## InGaAl2S5O (P1), +1.5% biaxial strain in the (001) plane
DFT-PBEsol results
volume per atom: 19.1 A^3/atom

## Si3GeTa2 (F222)
DFT-r2SCAN results
lattice parameter along the a axis: 3.113 Å
unit-cell parameter b: 4.934 Å
c: 25.46 Å
density ρ: 8.810 g/cm3
nearest-neighbor distance averaged over all atoms: 2.528 Å